Calculated properties

## NiMnCaP2 (I-4m2)
LDA results
atomic volume: 13.6 Å^3/atom

## Ir9NbHf2 (P-3m1)
HSE06 results
theoretical bandgap energy: 0.00 eV

## HfNiAs2 (P4/nmm), (100) face, 7.6 Å film
PBEsol results
γ_surf: 1.46 J/m2

## Hf5Sn4 (P63/mcm), neutral Hf vacancy (7-fold site), 36-atom cell
HSE03 results
DOS near E_F (about ±0.4 eV): 0.508 states/eV per atom

## LaAlTa2O8 (Cm), neutral O vacancy (site 4 of 8), 48-atom cell, from the pure elements
SCAN+rVV10 results
remark: doubtful: it includes the strain energy of another functional's geometry
defect formation enthalpy ΔH_f: 7.22 eV

## Zr2N2Te (P6_3/mmc), (11-20) face, 3.7 Å film
PET-OMAD-S (machine-learned potential) results
γ_surf: 1.11 J/m2

## AlMo2C (R3m), B_C defect, 14.3% B
PBEsol results
DOS near E_F (about ±0.4 eV): 0.553 states/eV per atom

## AuCuRb2Cl6 (I4/mmm), (100) face, 14.0 Å film
r2SCAN results
electron affinity: 5.45 eV

## As2Se3, sheet
rSCAN results
electron affinity: 4.48 eV

## GaMo4S8 (F-43m), W_Mo defect, 25% W
HSE06 results
remark: doubtful: the cells may differ in a second way, such as a distortion that only some of them made, so their differences needn't come from the stated change
DOS near E_F (about ±0.4 eV): 0.043 states/eV per atom
near-E_F spin polarization: -26.80 %

## wurtzstannite SnZnCu2S4, Se_S defect (site 1 of 3), 1 in 16
r2SCAN results
ΔE_sub: 0.30 eV

## NbZrSe4, Sb_Zr defect in a sheet, 1 in 6
PBEsol results
ΔE_sub: 3.76 eV

## Hf2Zr4AgAu (P4/mmm)
r²SCAN+rVV10 results
DOS near E_F (about ±0.4 eV): 0.825 states/eV per atom

## RhBa6Sb2 (P31m), H_i^0 defect, 27-atom cell, from the pure elements
vdW-DF3-opt1 results
remark: doubtful: it includes the strain energy of another functional's geometry
defect formation enthalpy ΔH_f: -0.76 eV

## As14Au2Te19 (P1), far pair
MS1 results
theoretical ε(lowest unoccupied) − ε(highest occupied): 0.000 eV

## CoRuY2, (110) film, about 7 Å thick
LDA results
remark: doubtful
work function Φ: 3.43 eV

## Zn3Zr2Hf (P4/mmm), (110) face, 7.0 Å film
HSE06 results
work function Φ: 4.30 eV

## Mn3LiS4F2 (P-3m1), Cl_S defect (3-fold site), 1 in 12
r²SCAN+rVV10 results
DOS near E_F (about ±0.4 eV): 0.324 states/eV per atom
near-E_F spin polarization: 95.77 %
total spin magnetic moment of the cell: 37 μB
highest spin moment of any atom: 4.316 μB

## RuCa2H6 (Fm-3m)
HSE06 results
heat of formation: -0.73 eV/atom

## Ca3Ag2Zn (P4/mmm), (110) surface, 5.1 Å film
HSE06 results
work function Φ: 2.80 eV

## Ag5Pt3 (R-3m)
r2SCAN results
DOS near E_F (about ±0.4 eV): 0.379 states/eV per atom

## GaHg2CuTe3S (Cm)
PBEsol+D3(BJ) results
remark: doubtful: it includes the strain energy of another functional's geometry
heat of formation: -0.17 eV/atom

## PdNb8 (I4/mmm)
r2SCAN results
unit cell dimension a: 9.732 Å
unit-cell edge length c: 3.355 Å
density ρ: 8.881 g/cm^3
mean distance to the closest neighbouring atom: 2.829 Å
mean separation ⟨d⟩ between niobium and its 8 closest neighbors: 2.841 Å

## Zn3CdSeTe3 (R3m), Ga_Cd defect, 1 in 4
HSE06 results
theoretical widest DOS gap near the Fermi level E_F: 0.913 eV
theoretical ε(lowest unoccupied) − ε(highest occupied): 0.000 eV